Ni2Al3 in P-3m1, vacancy-mediated migration of Re, Ni-site substitutional–vacancy pair, vacancy also on the Ni site
functional: optB86b-vdW on r2SCAN geometries
remark: not checked against measurements
binding energy of the solute–vacancy pair (positive values mean binding): 0.27 eV

V2AlC in P63/mmc, vacancy-mediated migration of Hf, Al-site substitutional–vacancy pair, vacancy also on the Al site
functional: RPBE on r2SCAN geometries
remark: not checked against measurements
binding energy of the solute–vacancy pair (positive values mean binding): 0.02 eV

Nb2N in P-31m, vacancy-mediated migration of Pt, Nb-site substitutional–vacancy pair, vacancy also on the Nb site
functional: optB86b-vdW on r2SCAN geometries
remark: not checked against measurements
binding energy of the solute–vacancy pair (positive values mean binding): 0.29 eV

HfN in Fm-3m, vacancy-mediated migration of In, N-site substitutional–vacancy pair, vacancy also on the N site
functional: RPBE on r2SCAN geometries
remark: not checked against measurements
binding energy of the solute–vacancy pair (positive values mean binding): 0.29 eV

Ni3Si in Pm-3m, Ge migration by the vacancy mechanism, starting from Ge on Ni's site and a vacancy of Ni, whose lowest pair has Ge moved to Si's site
functional: optB86b-vdW on r2SCAN geometries
remark: not checked against measurements; the host rearranges differently round the pair and the lone vacancy
binding energy of the solute–vacancy pair (positive values mean binding): 0.33 eV

TiSi in Pnma, vacancy-mediated migration of Nb, Ti-site substitution plus Ti vacancy, b < c < a cell convention
functional: optB86b-vdW on r2SCAN geometries
remark: not checked against measurements
binding energy of the solute–vacancy pair (positive values mean binding): 0.10 eV

TiSi2 in Cmcm, vacancy-mediated migration of K, replacing silicon, paired with a silicon vacancy, with a < c < b
functional: PBEsol on r2SCAN geometries
remark: not checked against measurements
binding energy of the solute–vacancy pair (positive values mean binding): 1.67 eV

MoN in Pnma, vacancy-mediated migration of Pd, Mo-site substitution plus Mo vacancy, b < c < a cell convention
functional: PBEsol on r2SCAN geometries
remark: not checked against measurements; the perfect host can distort, which makes this less sure; a structure wasn't relaxed in its final electronic state
binding energy of the solute–vacancy pair (positive values mean binding): 0.24 eV